HSE06 predicts that Neᵢ× in titanium tantalum aluminum carbide (TiTaAlC) (space group P6̄m2) (32-atom supercell) has a N(E) within ~0.4 eV of EF of 0.247 states/eV per atom.

HSE06 gives a neutral C vacancy (next to 1 Mo, 3 Ti and 2 W) in WTi3Mo2C6 (space group C2/m) (36-atom cell) a N(E) within ~0.4 eV of EF of 0.277 states/eV per atom.

SG4 predicts that ScZr₃Zn₈ intermetallic (space group P3m1) has a N(E) within ~0.4 eV of EF of 0.944 states/eV per atom.

TM gives Sn_As (next to 3 Hf and 3 Ta) in HfTa₃C₂As₂ (space group P3m1) (1 out of 8) (remark: doubtful: the cell isn't fully relaxed) a N(E) within ~0.4 eV of EF of 0.265 states/eV per atom.

MVS gives In₄GaAsSb₄ (space group R3m) a N(E) within ~0.4 eV of EF of 0.010 states/eV per atom.

PBEsol predicts that vanadium tantalum oxide (VTaO₄) (space group P2/c) has a N(E) within ~0.4 eV of EF of 0.445 states/eV per atom, a near-EF spin polarization of 99.22 % and a largest local magnetic moment (spin contribution) of 1.533 μ_B.

HLE17 gives Zr_Sc (site 2 of 2) in LaYSc₆ intermetallic (space group P6̄m2) (16.7% Zr doping) a N(E) within ~0.4 eV of EF of 1.851 states/eV per atom.

r2SCAN predicts that Zr_W (site 1 of 3) in TaNbW₄Mo₂ intermetallic (space group P4̄m2) (12.5% Zr doping) has a N(E) within ~0.4 eV of EF of 0.553 states/eV per atom.